Simulation summary

## RbKAuI (R3m)
r2SCAN+rVV10 results
effective hole mass parallel to the ab plane: 2.1 m0

## ordered Cs0.25Rb0.25K0.5I (P2/m)
HSE06 results
calculated minimum direct energy gap: 4.92 eV
calculated energy gap including spin-orbit interaction: 4.59 eV
calculated smallest direct gap including spin–orbit coupling (SOC): 4.59 eV

## UThBa2S6 (P21/c)
r2SCAN+rVV10 results
hole effective mass along [001]: 14 m0
hole effective mass along [010]: 23 m0
m_h* normal to the bc plane: 33 m0

## CeBr3Cl (C2/m)
r2SCAN+rVV10 results
conduction-band effective mass along b: 29 m0